DFT results

PBEsol on HSE06 geometries gives a vacancy–Si defect pair ($\mathrm{Vac_{Ga}}$–$\mathrm{Si_{Ga}}$) in β-Ga$_2$O$_3$ (charge -1, spin 1/2, on the Ga site with 4 O at a mean 1.84 Å and the Ga site with 4 O at a mean 1.84 Å, about Cs symmetry, nucleus: Ga with 4 O at 1.83 to 1.87 Å, 4.14 Å from the atom with the most spin, mean of 2 alike) (remark: this charge is never the stable one; the isotropic part lacks core polarization) an isotropic hyperfine parameter a(⁶⁹Ga) of -13.1 MHz and an axial hyperfine coupling constant b of ⁶⁹Ga (with A∥ = a + 2b) of 0.99 MHz.
DD-PBE0 on HSE06 geometries predicts that Mn on the Ga site in wurtzite GaN (charge +2, spin 1, about C3v symmetry, nucleus: Ga with 4 N at 1.94 to 1.97 Å, 6.08 Å from the atom with the most spin, mean of 6 alike) (remark: the isotropic part lacks core polarization) has an isotropic hyperfine parameter a(⁶⁹Ga) of 1.15 MHz and an axial hyperfine coupling constant b of ⁶⁹Ga (with A∥ = a + 2b) of 0.07 MHz.
PBEsol on HSE06 geometries predicts that an O–H defect pair ($\mathrm{O_{i}}$–$\mathrm{H_{i}}$) in monoclinic ZnGaInO$_4$ (P2/m, monoclinic) (Ga and Zn ordered in rows, charge 0, spin 1/2, about C1 symmetry, nucleus: Ga with 5 O at 1.84 to 2.17 Å, 3.58 Å from the atom with the most spin) (remark: this charge is never the stable one; the isotropic part lacks core polarization) has an isotropic hyperfine parameter a(⁶⁹Ga) of -15.0 MHz and an axial hyperfine coupling constant b of ⁶⁹Ga (with A∥ = a + 2b) of 2.52 MHz.